Simulation summary

With ωB97X-D3(BJ), we obtain for gaseous GaMe3(OMe2)⁺ (doublet, cation of: (dimethyl ether)trimethylgallium) a maximum C-Ga-O angle of 106 °.